Calculated properties

Compound & Space group & Functional & Remark & Result \\
\hline
TaTiSi$_4$ & F222, #22 & MACE-MPA-0 (machine-learned potential) & - & maximum zone-centre vibrational frequency of the computational cell 372.3 cm⁻¹; energy of mixing ΔE$_{mix}$ (reference states: TiSi$_2$ and TaSi$_2$, both in space group Fddd) 6.924 meV/atom \\
Cs4AuIBrCl & P2/m & r²SCAN & - & maximum zone-centre vibrational frequency of the computational cell 104.7 cm⁻¹; energy of mixing ΔE$_{mix}$ (reference states: Cs$_4$AuBr$_2$Cl and Cs$_4$AuI$_2$Cl, both in space group P2/m) 0.073 meV/atom \\
ordered Zn$_{0.5}$Hg$_{0.5}$S & I$\bar{4}$2d, #122 & HSE06 & - & maximum zone-centre vibrational frequency of the computational cell 311.9 cm⁻¹ \\
VRuAu$_2$ & P4/mmm, #123 & SevenNet-l3i5 (machine-learned potential) & - & maximum zone-centre vibrational frequency of the computational cell 193.6 cm⁻¹ \\
YScGe2 & Pm & SevenNet-0 (machine-learned potential) & - & maximum zone-centre vibrational frequency of the computational cell 209.9 cm⁻¹; energy of mixing ΔE$_{mix}$ (reference states: ScGe and YGe, both in space group Cmcm) 15.74 meV/atom \\
Ba2CrTaO6 & Fm-3m & SevenNet-l3i5 (machine-learned potential) & not the ground state & maximum zone-centre vibrational frequency of the computational cell 763.1 cm⁻¹ \\
CaAgO2 & C2/m & vdW-DF2 & doubtful: this method may have relaxed the cell to another structure than the given one & maximum zone-centre vibrational frequency of the computational cell 435.9 cm⁻¹ \\
Mg$_6$TeS$_5$ & P31m, #157 & r²SCAN & - & maximum zone-centre vibrational frequency of the computational cell 359.7 cm⁻¹; energy of mixing ΔE$_{mix}$ (reference states: MgTe and MgS, both in space group P63mc) 19.46 meV/atom \\
β-V2N & P-31m & PET-OMat-S (machine-learned potential) & - & maximum zone-centre vibrational frequency of the computational cell 679.6 cm⁻¹ \\
AlBAs$_2$ & Pmn2$_1$, #31 & HSE06 & - & maximum zone-centre vibrational frequency of the computational cell 625.8 cm⁻¹ \\
MgIn2Cl4 & C2/m & PET-OMat-S (machine-learned potential) & - & maximum zone-centre vibrational frequency of the computational cell 274.4 cm⁻¹ \\
RbHgBiBr$_5$Cl & P1, #1 & r²SCAN & - & maximum zone-centre vibrational frequency of the computational cell 215.9 cm⁻¹; energy of mixing ΔE$_{mix}$ (reference states: RbHgBiBr$_6$ and RbHgBiCl$_6$, both in space group P312) -1.435 meV/atom \\
Mg$_3$La$_2$Cu & Pmm2, #25 & PET-OMAD-S (machine-learned potential) & - & maximum zone-centre vibrational frequency of the computational cell 248.7 cm⁻¹ \\
WSeTe & Cm, #8 & r²SCAN+rVV10 & - & maximum zone-centre vibrational frequency of the computational cell 284.6 cm⁻¹ \\
Ba$_3$Br$_5$Cl & Amm2, #38 & r²SCAN+D3(BJ)-ATM & - & maximum zone-centre vibrational frequency of the computational cell 148.4 cm⁻¹; energy of mixing ΔE$_{mix}$ (reference states: BaBr$_2$ and BaCl$_2$, both in space group P$\bar{6}$2m) 21.31 meV/atom \\
Bi2SeSTe & Cm & SevenNet-l3i5+D3(BJ) (machine-learned potential) & - & maximum zone-centre vibrational frequency of the computational cell 224.4 cm⁻¹; energy of mixing ΔE$_{mix}$ (reference states: Bi$_2$Se$_2$Te and Bi$_2$S$_2$Te, both in space group R$\bar{3}$m) 1.021 meV/atom \\
diphosphorus trisulfide (P$_2$S$_3$) & P2$_1$/c, #14 & PET-OMAD-S+D3(BJ) (machine-learned potential) & doubtful: it relaxed to a cell whose proportions differ from the given one's by over 8% & maximum zone-centre vibrational frequency of the computational cell 498.9 cm⁻¹ \\
CaMgH$_2$N$_2$ & Pnnm, #58 & HSE06 & - & maximum zone-centre vibrational frequency of the computational cell 3347 cm⁻¹ \\
Li$_2$AgSO$_4$F & P$\bar{4}$2m, #111 & SevenNet-l3i5 (machine-learned potential) & - & maximum zone-centre vibrational frequency of the computational cell 1011 cm⁻¹ \\
CsGeFBr$_2$ & P2$_1$/m, #11 & PBEsol & doubtful: two programs disagree under PBEsol & maximum zone-centre vibrational frequency of the computational cell 478.8 cm⁻¹ \\
O3-sodium cobalt oxide & R$\bar{3}$m, #166 & PBEsol & - & maximum zone-centre vibrational frequency of the computational cell 575.7 cm⁻¹ \\
Sn5Ge4Si & I-4 & GFN1-xTB (tight binding) & - & maximum zone-centre vibrational frequency of the computational cell 322.9 cm⁻¹ \\
Na$_2$SrSe$_2$ & P$\bar{3}$m1, #164 & PBEsol & - & maximum zone-centre vibrational frequency of the computational cell 219.4 cm⁻¹ \\
MgBeCu$_2$F$_8$ & P$\bar{1}$, #2 & HSE06 & - & maximum zone-centre vibrational frequency of the computational cell 773.1 cm⁻¹; maximum spin magnetic moment on a single atom 0.851 μ_B \\
ordered Sr$_{0.5}$Ca$_{0.5}$SnTeS & P2/m, #10 & PBEsol & - & maximum zone-centre vibrational frequency of the computational cell 226.9 cm⁻¹; directionally averaged hole effective mass (harmonic mean) 0.274 m_e \\
stannic sulfide (SnS$_2$) & I$\bar{4}$2d, #122 & r²SCAN & - & maximum zone-centre vibrational frequency of the computational cell 371.7 cm⁻¹ \\
ZnCdHg2SeTe3 & Pmm2 & HSE06 & - & maximum zone-centre vibrational frequency of the computational cell 175.0 cm⁻¹; energy of mixing ΔE$_{mix}$ (reference states: Cd$_2$Hg$_2$SeTe$_3$ and Zn$_2$Hg$_2$SeTe$_3$, both in space group Pmm2) 7.689 meV/atom \\
NaLi$_2$Se$_3$S$_6$ & Imm2, #44 & MACE-MPA-0 (machine-learned potential) & doubtful: it relaxed to a cell whose proportions differ from the given one's by over 8% & maximum zone-centre vibrational frequency of the computational cell 367.2 cm⁻¹; energy of mixing ΔE$_{mix}$ (reference states: NaLi$_2$Se$_9$ and NaLi$_2$S$_9$, both in space group Imm2) 13.64 meV/atom \\
AgTlSnClF$_5$ & P1, #1 & r²SCAN & - & maximum zone-centre vibrational frequency of the computational cell 539.8 cm⁻¹; energy of mixing ΔE$_{mix}$ (reference states: AgTlSnF$_6$ and AgTlSnCl$_6$, both in space group P312) -12.56 meV/atom \\
CsVOBrCl$_3$ & P1, #1 & r²SCAN & - & maximum zone-centre vibrational frequency of the computational cell 1064 cm⁻¹; energy of mixing ΔE$_{mix}$ (reference states: CsVOCl$_4$ and CsVOBr$_4$, both in space group C2) 1.977 meV/atom \\
LiLaYC$_3$O$_9$F & P3m1, #156 & r²SCAN & - & maximum zone-centre vibrational frequency of the computational cell 1501 cm⁻¹ \\
La$_2$TeSeHF & Imm2, #44 & r²SCAN & - & maximum zone-centre vibrational frequency of the computational cell 936.9 cm⁻¹; energy of mixing ΔE$_{mix}$ (reference states: La$_2$TeSeH$_2$ and La$_2$TeSeF$_2$, both in space group P$\bar{6}$m2) 4.244 meV/atom \\